Computed values

Formula; Space group; Theory; L* (CIELAB colour); Color coordinate a*; CIELAB b*; CIELAB chroma C*
rutile TaO₂; -; r²SCAN; 67; 0.00; 0.00; 1
La₂AuZn₃Al₄; #115; r²SCAN; 80; 0.00; 2; 2
NbNiSb; #62; r²SCAN; 76; -1; 1; 1
Sc₆Ga₂Al; #189; r²SCAN; 77; 2; 7; 7
CaAg2Zn10; Fmmm; r²SCAN; 89; 1; 3; 4
Ba₂BiAs₂; #65; r²SCAN+rVV10; 67; 5; -6; 8
ScIr₄Ga₃; #123; r²SCAN; 74; 0.00; -2; 2
PdAuIn4; P4/mmm; r²SCAN; 83; 0.00; -11; 11
Sc₅Se₂; #15; r²SCAN; 72; -1; 9; 9
InGa₂Bi₂; #127; r²SCAN+rVV10; 93; 0.00; -1; 1
BaZn₃P₃; #223; r²SCAN; 57; -2; -12; 12
PdTeSe; P21/m; r²SCAN; 87; -1; 1; 1
Ni₂HfAl; #194; r²SCAN; 70; 1; -4; 4
TaPtSi; #62; r²SCAN; 74; 3; 0.00; 3
Ag₆AuIn₂; #12; r²SCAN; 90; 0.00; 4; 4
A15 Zr3Sn; Pm-3n; r²SCAN; 79; 3; 7; 8
VCo₂Al₃; #123; r²SCAN; 80; -1; 6; 6
Y₂Ti₂Ge₂N; #139; r²SCAN; 75; -4; 4; 6
CaRuO3; Pnma; r²SCAN; 55; -4; -10; 11
YMgPd4Zn2; R-3m; r²SCAN; 81; 2; 15; 15
TiMoN; P4/nmm; r²SCAN; 81; -3; 4; 5
La₄CoNi; #11; r²SCAN; 81; 0.00; 2; 2
Mg₆PdAu; #139; r²SCAN; 91; 1; 1; 1
YCuP2; P4/nmm; r²SCAN; 70; 0.00; 6; 6
ordered Hf₀.₅Zr₁.₅Se₃; #12; r²SCAN; 55; 11; -2; 11
Au₆SnBi; #25; r²SCAN; 85; 0.00; 1; 1
ScRuZn; #107; r²SCAN; 73; 7; -2; 7
Cu₃SiS₄; #121; r²SCAN; 45; 1; -10; 10
Pd₃Sn₂S₂; #199; r²SCAN; 72; 6; 0.00; 6
Sr₂YPtO₆; #225; r²SCAN; 38; 4; -3; 6
PdAg; C2/m; r²SCAN; 80; 2; 4; 5
Ca2NiRh3Sn4; P-4m2; r²SCAN; 80; -1; 11; 11